DFT results

We ran r2SCAN on CoRhPd2Sn4 [Pm] and found that its magnetic moment is 0.00 Bohr magnetons per atom.

We ran r2SCAN on LaGdMgHfO6 [P21] and found that its magnetic moment is 0.00 Bohr magnetons per atom.

When NiVSe [Pnma] is calculated with PBE, the magnetic moment is 0.00 Bohr magnetons per atom.

When MoReOs2 [Cmcm] is calculated with r2SCAN, the magnetic moment is 0.00 Bohr magnetons per atom.

We ran r2SCAN on CaBi2Se2S2 [R-3m] and found that its magnetic moment is 0.00 Bohr magnetons per atom.

When CoVO3 [Cc] is calculated with r2SCAN+U, the magnetic moment is 0.00 Bohr magnetons per atom.

When Ba2AuSbO3 [P3m1] is calculated with r2SCAN+rVV10, the magnetic moment is 0.00 Bohr magnetons per atom.

When C11b Zr2Pd is calculated with r2SCAN, the magnetic moment is 0.00 Bohr magnetons per atom.

When Zr3Co [Cmcm] is calculated with r2SCAN, the magnetic moment is 0.00 Bohr magnetons per atom.

When Cs2LuScO4 [P-3m1] is calculated with r2SCAN, the magnetic moment is 0.00 Bohr magnetons per atom.

When LaAg3O4 [Pm-3n] is calculated with r2SCAN, the magnetic moment is 0.00 Bohr magnetons per atom.

When ZrCo5 [P6/mmm] is calculated with PBE, the magnetic moment is 1.08 Bohr magnetons per atom.

When Tl2Bi2SnS6 [P-31m] is calculated with r2SCAN+rVV10, the magnetic moment is 0.00 Bohr magnetons per atom.

We ran r2SCAN+D4 on Ag3Bi2Te3I3 [P31m] and found that its magnetic moment is 0.00 Bohr magnetons per atom.

When Na2MoO4 [Cmcm] is calculated with r2SCAN, the magnetic moment is 0.00 Bohr magnetons per atom.

When Ra2SbBr [Fm-3m] is calculated with HSEsol, the magnetic moment is 0.00 Bohr magnetons per atom.

When BaPdPb6 [I4/m] is calculated with r2SCAN, the magnetic moment is 0.00 Bohr magnetons per atom.

When KVN2 [P4/nmm] is calculated with r2SCAN+rVV10, the magnetic moment is 0.00 Bohr magnetons per atom.

We ran r2SCAN+D3 on (H3O)MgF3·6H2O [P31c] and found that its magnetic moment is 0.00 Bohr magnetons per atom.

When Rb2AuRhI6 [P21/c] is calculated with r2SCAN+rVV10, the magnetic moment is 0.00 Bohr magnetons per atom.

We ran r2SCAN on Ti2CuBe3 [R-3m] and found that its magnetic moment is 0.39 Bohr magnetons per atom. Experimentally, TiBe1.5Cu0.5 (alloy, Fd-3m) has a saturation moment per atom of 0.08 μB (from spontaneous magnetization).

We ran r2SCAN+U on Mn2(CO3)(SeO3) [P21/m] and found that its magnetic moment is 0.00 Bohr magnetons per atom.

We ran r2SCAN+rVV10 on cubic indium nitride and found that its magnetic moment is 0.00 Bohr magnetons per atom.

We ran HSEsol on AlSiCN [P3m1] and found that its magnetic moment is 0.00 Bohr magnetons per atom.

We ran r2SCAN+U on MgMn(CO3)2 [R32] and found that its magnetic moment is 0.00 Bohr magnetons per atom.

We ran r2SCAN on CaTh2NbSn5 [Cmcm] and found that its magnetic moment is 0.00 Bohr magnetons per atom.

We ran r2SCAN on Hf2In5 [P4/mbm] and found that its magnetic moment is 0.00 Bohr magnetons per atom.

When SrBr2 [Pnnm] is calculated with r2SCAN, the magnetic moment is 0.00 Bohr magnetons per atom.

We ran r2SCAN on KFeNiAs2 [I-4m2] and found that its magnetic moment is 0.00 Bohr magnetons per atom.

We ran HSE06 on germanium dioxide [I4/m] and found that its magnetic moment is 0.00 Bohr magnetons per atom.

When K2CeBr6 [C2/m] is calculated with r2SCAN+rVV10, the magnetic moment is 0.00 Bohr magnetons per atom.

We ran r2SCAN+U+rVV10 on KPdCrF6 [F-43m] and found that its magnetic moment is 0.56 Bohr magnetons per atom.